MgCu3Zn2, slab cut parallel to the (10-10) plane, around 11 angstroms thick, outermost copper swapped out for platinum; DFT (PBEsol); electron work function 4.6 eV
rhombohedral Ba2PdSe (R-3m), neutral Pd antisite on the Se site (Pd_Se), 28-atom host supercell; DFT (PBEsol); average displacement of first-nearest-neighbor atoms away from the defect site -0.025 Å; maximum displacement of a host atom from its unrelaxed position 0.041 Å
monoclinic Na2LaSbTe4 (P2/m); r2SCAN+D3(BJ)-ATM; ΔHf -1.1 eV/atom
tetragonal HfTi3P2(100) slab (I4mm), 5.4-Å-thick slab; r2SCAN meta-GGA; nearest-neighbor distance averaged over all atoms 2.579 Å; film thickness t from the outermost nuclear positions 4.034 Å; minimum distance between any two atoms 2.483 Å
MgHf4InN2 (P-6m2); DFT (PBEsol); bulk elastic modulus 135 GPa
C14 Laves phase KAg2(10-10) slab, 5.0-Å-thick slab; DFT (PBEsol); E_surf 0.4 J m-2
hexagonal Ni2SnTe2 (P63/mmc); DFT-LDA; ΔHf -0.2 eV/atom
La2AuCu (Pmn21), (110) surface, 7.9 Å film; DFT-LDA; N(E) within ~0.2 eV of EF 0.948 states/eV per atom